At the CCSD(T)//ωB97X-D3(BJ) level, the gas-phase dissociative electron attachment e⁻ + S(OH)(OEt) → S(OH)⁻ + OEt (remark: not checked against measurements; a structure keeps a stray imaginary mode) shows a 0 K thermochemical threshold energy of 1.17 eV.

At the r2SCAN-D4//ωB97X-D3(BJ) level, dissociative electron attachment to gas-phase OsO2F yielding OsO2⁻ + F (remark: not checked against measurements) shows a 0 K thermochemical threshold energy of 2.48 eV.

At the B2GP-PLYP-D3(BJ)//ωB97X-D3(BJ) level, the gas-phase dissociative ionization e⁻ + B(O)Me → BMe + O⁺ + 2 e⁻ (remark: not checked against measurements) shows a 0 K thermochemical threshold energy of 22.96 eV.

At the ωB97M-V//ωB97X-D3(BJ) level, the gas-phase dissociative ionization e⁻ + AlH(NCO) → Al(NCO) + H⁺ + 2 e⁻ (remark: not checked against measurements) shows a 0 K thermochemical threshold energy of 14.86 eV.

At the B2GP-PLYP-D3(BJ)//ωB97X-D3(BJ) level, the process e⁻ + CF3CH2CHF2 → CHF2CH2 + CF3⁻ (dissociative attachment, gas phase) (parent molecule: 1,1,1,3,3-pentafluoropropane) (remark: not checked against measurements) shows a 0 K thermochemical threshold energy of 2.48 eV.

According to PBE0-D3(BJ)//ωB97X-D3(BJ), the gas-phase dissociative ionization e⁻ + InMe(NH2)2 → InMe(NH2)⁺ + NH2 + 2 e⁻ (remark: not checked against measurements) has a 0 K thermochemical threshold energy of 9.22 eV.

At the B2GP-PLYP-D3(BJ)//ωB97X-D3(BJ) level, the gas-phase ion-pair dissociation e⁻ + GeCl(OH) → Ge(OH)⁺ + Cl⁻ + e⁻ (remark: not checked against measurements) shows a 0 K thermochemical threshold energy of 7.57 eV.

At the ωB97M-V//ωB97X-D3(BJ) level, the gas-phase electron-impact dissociative ionization SnHCl + e⁻ → H⁺ + SnCl + 2e⁻ (remark: not checked against measurements) shows a 0 K thermochemical threshold energy of 15.96 eV.

According to ωB97M-V//ωB97X-D3(BJ), the gas-phase ion-pair formation e⁻ + CoI3 → CoI2⁺ + I⁻ + e⁻ (remark: not checked against measurements; a ground state's spin is unsure) has a 0 K thermochemical threshold energy of 7.27 eV.

At the CCSD(T)//ωB97X-D3(BJ) level, the gas-phase dissociative ionization e⁻ + 1,3-C4H6 → CH2CHCCH2⁺ + H + 2 e⁻ (parent molecule: 1,3-butadiene) shows a 0 K thermochemical threshold energy of 11.84 eV.

At the B2GP-PLYP-D3(BJ)//ωB97X-D3(BJ) level, the gas-phase dissociative electron attachment e⁻ + SbBr2 → SbBr⁻ + Br (remark: not checked against measurements) shows a 0 K thermochemical threshold energy of 1.13 eV.

At the B2GP-PLYP-D3(BJ)//ωB97X-D3(BJ) level, electron-impact ion-pair formation from gas-phase Co(CO)(NO)(OH2) yielding Co(CO)(OH2)⁺ and NO⁻ (remark: not checked against measurements) shows a 0 K thermochemical threshold energy of 7.07 eV.